First-principles data

crystal	symmetry	system	expt.	functional	remark	E_form [eV atom⁻¹]
SnGe₃Si₂Sb₈	No. 6	-	-	LDA	doubtful: it includes the strain energy of another functional's geometry	0.27
Ti₂SrPbO₆	No. 38	-	-	GGA-PBE	-	-2.73
CdAg	Pm-3m	-	formation enthalpy -10.9 kJ/mol (298 K)	optB88-vdW	-	-0.05
Nb₆TiN₇	No. 166	-	-	GGA-PBE	doubtful: it includes the strain energy of another functional's geometry	-1.30
Mo₄WTa₃N₄	No. 99	-	-	PET-MAD-S 1.6 (machine-learned potential)	-	-0.71
SnCu₃CdSiO₈	No. 160	-	-	GGA-PBEsol	-	-1.20
CuAg₂Co	No. 25	-	-	PET-OMat-S (machine-learned potential)	-	0.32
Sb₄S₃Te₃	No. 8	-	-	PBE+D3(BJ)	-	-0.20
Al₂In₄Sb₂PN₃	No. 6	-	-	r2SCAN+SOC	doubtful: it includes the strain energy of another functional's geometry	-0.26
Sc4InN5	C2/m	-	-	GGA-PBE	doubtful: it includes the strain energy of another functional's geometry	-1.70
Pt₂Ni₂GeSi₃	No. 6	-	-	rSCAN	doubtful: it includes the strain energy of another functional's geometry	-0.50
TaTiNb₂O₈	No. 8	-	-	GGA-PBEsol	-	-2.74
TaW₃Se₆Te₂	No. 187	-	-	r²SCAN	doubtful: it includes the strain energy of another functional's geometry	-0.54
In₂AuSb₂	No. 15	-	-	PET-OMat-S (machine-learned potential)	-	-0.08
B2 MnNi	No. 221	-	-	GGA-PBEsol	-	0.06
SnGe4Si	C2	-	-	PET-OMAD-S (machine-learned potential)	-	0.14
CdSc₄As₄S	No. 160	-	-	PET-OMat-S+D3(BJ) (machine-learned potential)	-	-0.78
YSc₂N₃	No. 12	-	-	GGA-PBEsol	-	-1.97
Si2GeSn	P3m1	-	-	GGA-PBE	-	0.15
In3P2As	P3m1	-	-	PET-MAD-S 1.6 (machine-learned potential)	-	-0.37
AlSc₂N₃	No. 139	-	-	WC	doubtful: it includes the strain energy of another functional's geometry	-1.98
SnIn₂CdO₆	No. 164	-	-	MACE-MPA-0+D3(BJ) (machine-learned potential)	-	-1.56
SnGeSi₆	No. 8	Cm site ordering, fraction of unlike pairs = 50%	-	GGA-PBE	-	0.08
Sn₅ZnO₆	No. 99	-	-	PBE+D3(BJ)	-	-1.29
Mn₅SbCo₂O₁₂	No. 12	-	-	PBE+U	-	-1.72
Ga₄Ag	No. 187	-	-	GGA-PBE	doubtful: it includes the strain energy of another functional's geometry	0.02
AgSbTe₂	No. 166	-	AgSbTe2 (Fm-3m): formation enthalpy -44.5 kJ/mol (298 K, EMF)	r²SCAN	-	-0.10
PtGd₂BaO₅	No. 127	-	-	PBE+U	-	-3.02
Au₂Se₃	No. 43	-	-	MACE-MPA-0 (machine-learned potential)	-	0.00
Sn₂GeC	No. 156	-	-	GGA-PBEsol	-	0.64
In₇Ni₁₁Mn₂Mg₂	No. 12	-	-	GGA-PBE	-	-0.07
CdPbSe₂	No. 8	-	-	GGA-PBE	doubtful: it includes the strain energy of another functional's geometry	-0.49